Calculated properties

Compound	System	Theory	Remark	Net Cu growth per cycle (100 °C) [atoms/nm²]
Cu thermal ALD on the Cu(111) surface with alternating Cu(dmap)2 and N₂O pulses, Cu(dmap)2 first	doses: 10 Pa for 2 s then 100 Pa for 10 s, with 5 s purges, dmap: 1-dimethylamino-2-propoxide	a mean-field microkinetic model on rev-vdW-DF2 (worse than guessing on published processes)	this model missed its lab check; deposition by the precursor itself is probably false at low temperatures; the precursor already loosens a ligand as it lands; the model has no sink for the precursor's carbon, so any that stays limits growth; saturation is unsure, as dense layers rebuild the surface; unlimited, CVD-like growth from an endless supply of gas, with solid C favoured; not yet steady	230